Calculated properties

Compound & Symmetry & Theory & Result \\
\hline
Cs4EuBr6 & R-3c & r2SCAN+rVV10 & NN Eu–Br separation 3.01 Å; NN Cs–Br separation 3.56 Å \\
H$_2$O$_7$Ti$_3$ & C2/m & r2SCAN+rVV10 & electron effective mass along b 1.1 m₀ \\
Br$_5$IIn$_6$ & C2/m & r2SCAN+rVV10 & formation energy relative to the convex hull 63 meV/atom; E$_{coh}$ per atom 2.70 eV/atom; crystallographic density D$_x$ 4.96 g/cm^3; ΔH$_f$ (incl. SOC) -0.631 eV/atom \\
Cs$_4$KNaSb$_2$ & P-6m2 & r2SCAN+rVV10 & in-plane (ab) hole effective mass 2.7 m₀; hole effective mass along the c axis 6.3 m₀ \\
Mg14ZnFeO16 & P4/mmm & r2SCAN+U & magnetic moment per atom 0.00 μ_B/atom \\
Ag$_5$La$_6$Pd & Cmmm & DFT-r2SCAN & V$_{zz}$ at the Pd nucleus 1.70 ×10²¹ V/m²; η of the EFG at Pd 0.44; modulus of the palladium nuclear quadrupole coupling e²Qq/h 27.2 MHz; highest ν$_{NQR}$(Pd) 7.87 MHz \\
Hf3CuAl3Si2 & P-62m & DFT-r2SCAN & average Hf Bader charge 1.33 e; average Cu Bader charge -2.75 e; average Al Bader charge 1.27 e; average Si Bader charge -2.54 e \\
MgNpO$_8$Pb$_2$ & Cmmm & DFT-r2SCAN & density of states effective mass for electrons 3.2 m₀; CB effective density of states at 300 K 1.5e+20 cm⁻³; separation between the lowest conduction band and the next one of the same spin 0.01 eV; valence band DOS mass 26 m₀; 300 K effective density of valence-band states N$_V$ 3.4e+21 cm⁻³; E(VB) − E(VB−1) in the spin channel of the valence-band maximum 0.50 eV \\
Te$_3$Th & Cmcm & r2SCAN+rVV10 shifted to the HSE06 gap & long-wavelength limit of the optical refractive index n$_∞$ 3.15; ε$_{inf}$ 9.90; 589 nm refractive index 3.47; Δn(λ → ∞) 0.935; birefringence value (Δn) at λ = 589 nm 0.757; energy at which direct absorption first reaches 1 per micrometre 1.47 eV \\
Pb$_2$Pt & I4/mcm & DFT-r2SCAN & shear modulus μ 15.8 GPa; tensile modulus 44.6 GPa; Poisson ratio 0.41; crystallographic density D$_x$ 14.2 g/cm^3; incompressibility K 82.8 GPa; A$_U$ 1.4 \\
HfIr$_2$Pd & P4/mmm & DFT-r2SCAN & mean Hf Bader volume 11.2 Å^3; mean Ir Bader volume 17.7 Å^3; mean Pd Bader volume 15.0 Å^3 \\
DySe$_4$TbTl$_2$ & P2/m & r2SCAN+rVV10 & density of states effective mass for electrons 3.0 m₀; CB effective density of states at 300 K 1.3e+20 cm⁻³; energy separation between the two lowest conduction bands 0.02 eV; hole effective mass 0.28 m₀; valence band DOS mass 0.30 m₀; 300 K effective density of valence-band states N$_V$ 4.2e+18 cm⁻³ \\